Computed values

formula  symmetry  case  theory  remark  result
monoclinic hafnium dioxide  P2_1/c  Lu_Hf–Sn_Hf pair, charge +1, spin 1, about C1 symmetry, nucleus: O with 1 Sn at 2.01 Å, 1 Hf at 2.10 Å, 1 O at 2.26 Å and 1 Lu at 2.38 Å, 2.98 Å from the atom with the most spin  PBEsol on HSE06 geometries  -  Fermi contact hyperfine coupling a_iso of ¹⁷O -12.0 MHz; ¹⁷O dipolar hyperfine coupling T (A∥ = a_iso + 2T) -24.0 MHz; eQV_zz/h at the ¹⁷O nucleus 5.66 MHz; net spin within the atom's Voronoi cell 0.343 electrons
amorphous indium-gallium oxide (3:1 In:Ga)  -  O atom (bonded to 3 In and 1 Ga; 3.92 Å from the defect) at interstitial H (charge -1; as a hydroxyl; nearest metals Ga at 2.3 Å, Ga at 2.4 Å, In at 2.8 Å, In at 3.0 Å and In at 3.1 Å)  r²SCAN  not checked against measurements; a learned potential made the glass; it may ionize in a larger cell; metals trap two of the electrons, and in HSE06 such forms are almost never as stable as charge +1; without the cell's charged background, about 0.2 eV higher per unit of positive charge; with the core hole its sign may differ  O 1s XPS binding energy shift (initial-state approximation) referenced to the mean of all O sites in the defect-free film 0.10 eV; initial-state contribution to the O 1s binding energy shift, referenced to the same atom with no defect present 0.06 eV
a bilayer of SnSSe (S-Sn-Se from the bottom) on GaSe in AbbA BaC stacking  -  sites lettered from the bottom, anions in capitals, strained to a common lattice  HSE06 on r2SCAN+rVV10 geometries  not checked against measurements  calculated VBM–CBM gap 1.1 eV
2H-MoS2 (P63/mmc) with a substitutional Ru_Mo density of 7.7×10²⁰ cm⁻³ (4.17% of the Mo sublattice)  -  no SOC, bulk layered, periodic neutral dopants at the undoped r2SCAN+rVV10 lattice constants, mm2 site  TASK on r2SCAN+rVV10 geometries  not checked against measurements; another form is close in energy, and other methods may prefer it; one dopant per cell can't show mixed charge states  number of free charge carriers in the host bands per impurity atom 0.00
ruthenium metal  P6_3/mmc  interstitial N paired with Mn substituting for Ru, separated by 4.26 Å, 1 host atom adjacent to both, 6 Ru around N, 96-site supercell  r²SCAN  not checked against measurements; the functionals find different magnetic states  binding energy E_b (positive values indicate an attractive interaction) -0.009 eV
a single Co adatom on Cu(100) with Ag in a quarter of its top layer  -  -  transition-state theory on PBEsol with r2SCAN+rVV10's prefactor  not checked against measurements; the added element's arrangement is assumed  hop frequency per pathway in the easiest direction at 25 °C 0.58 s⁻¹; hop frequency per pathway in the easiest direction at 100 °C 260 s⁻¹; hop frequency per pathway in the easiest direction at 250 °C 280000 s⁻¹; hop frequency per pathway in the easiest direction at 400 °C 1.4e+07 s⁻¹
bilayer of MoSiGeN4 (N-Si-N-Mo-N-Ge-N from the bottom) on MoSi2N4 sliding from AbBcBbA BaAcAaB to AbBcBbA CbBaBbC stacking  -  stacking written from the bottom layer up, anion sites capitalized, lattice mismatch fully accommodated by strain  LDA  not checked against measurements; the LDA lacks long-range dispersion  interlayer binding energy (in AbBcBbA BaAcAaB stacking) 12.53 meV/Å²
fluorinated wurtzite ZnO(0001), with 5.6 bridging F per nm²  -  recoil ejection of F from the surface, 1.08 nm² slab at 0 K, F launched along the outward normal from 0.01 Å below the top atom, 3 bonds to substrate Zn  r2SCAN molecular dynamics  not checked against measurements; the fragment may still share charge with the slab where its flight was stopped  outward kinetic energy of the emitted fluorine atom far from the surface, estimated for a recoil of 5.553 eV 0.16 eV
In-Ga-Zn oxide (amorphous, 2:3:1 metal atomic ratio)  -  Ga atom (bonded to 4 O; to 5 O without the defect; 2.13 Å from the defect) at interstitial H (charge -1; as a hydroxyl; nearest metals Ga at 2.1 Å, Ga at 2.3 Å, In at 2.4 Å, Zn at 2.7 Å and Zn at 3.2 Å)  r²SCAN  not checked against measurements; a learned potential made the glass; the structure isn't a minimum in HSE06; metals trap two of the electrons, and in HSE06 such forms are almost never as stable as charge +1; without the cell's charged background, about 0.2 eV higher per unit of positive charge; with the core hole its sign may differ  Ga 1s XPS binding energy shift (initial-state approximation) referenced to the mean of all Ga sites in the defect-free film 0.38 eV; initial-state contribution to the Ga 1s binding energy shift, referenced to the same atom with no defect present 0.12 eV
CH3O adsorbed on Al/Ru-terminated RuAl(110)  -  -  r2SCAN+rVV10//rev-vdW-DF2  the same calculation in rev-vdW-DF2 missed its lab check; the slab's lower magnetic state isn't used  ΔE_form with CH4, H2O and H2 gases as the energy reference 0.21 eV
amorphous gallium-zinc oxide (2:1 Ga:Zn)  -  O atom (bonded to 3 Ga and 1 Zn at 1.89 to 2.08 Å), no defects, quench #5  r2SCAN with semicore states  such values missed their lab check; a learned potential made the glass  oxygen-17 quadrupolar coupling C_Q -1.75 MHz
monoclinic gallia  -  Ca_Ga–F_O pair, charge +1, spin 1/2, on the O site with 3 Ga at a mean 1.91 Å and the Ga site with 6 O at a mean 2.00 Å, about C1 symmetry, nucleus: F with 2 Ga at 1.90 to 2.18 Å and 1 Ca at 2.24 Å, part of the defect, 3.58 Å from the atom with the most spin  HSE06  in a test radical the isotropic part was over 25% off the all-electron value  ¹⁹F principal hyperfine coupling constant (smallest in magnitude) -1.62 MHz; principal fluorine-19 hyperfine coupling of intermediate magnitude -1.77 MHz; principal fluorine-19 hyperfine coupling of greatest magnitude 2.09 MHz; core-polarization contribution to the isotropic ¹⁹F hyperfine constant 0.09 MHz